| formula | symmetry | functional | result |
|---|---|---|---|
| ThTa2O7 | C2/m | DFT-r2SCAN | elastic constant (C44) 52.1 GPa; elastic constant (C55) 75.1 GPa; elastic constant (C66) 46.0 GPa; elastic constant (C15) -3.0 GPa; elastic constant (C25) -9.5 GPa; elastic constant (C35) -38.1 GPa |
| SrHf4S8 | R-3m | DFT-r2SCAN | colour CIELAB (L*) 49; colour CIELAB (a*) 2; colour CIELAB (b*) -20; colour CIELAB (C*) 20 |